compound	symmetry	system	functional	result	experiment
Pd3P2S8	P-3m1	on the r2SCAN+rVV10 structure	an optimally tuned hybrid with spin-orbit coupling	calculated bandgap energy 3.11 eV	optical gap = 2.2 eV (approximate value)
B1 rubidium bromide	-	-	r2SCAN+D4	static dielectric constant 4.7	static permittivity = 5 (rock salt)